{"formula": "Hg3(BO3)2", "sg": "R-3c", "xc": "r²SCAN", "volumetric mass density [g/cc]": 7.77, "formation energy with respect to competing phases [meV/atom]": -21, "cohesive energy [eV/atom]": 4.22}
{"formula": "BaAuBH4", "sg": "R3m, #160", "xc": "r²SCAN", "volumetric mass density [g/cc]": 5.05, "formation energy with respect to competing phases [meV/atom]": 153, "cohesive energy [eV/atom]": 3.38}